DFT results

Calculations on gaseous BCl2(NC4H8) (name: dichloro(pyrrolidino)borane) with B2GP-PLYP-D3(BJ)//ωB97X-D3(BJ) (remark: not checked against measurements; the ion is at best metastable) yield an anion VDE of 0.67 eV. Calculations on gaseous Cr(C6H6)(CO)2 (name: (benzene)dicarbonylchromium) with B2GP-PLYP-D3(BJ)//ωB97X-D3(BJ) (remark: not checked against measurements; spin-contaminated) yield an anion VDE of 1.17 eV.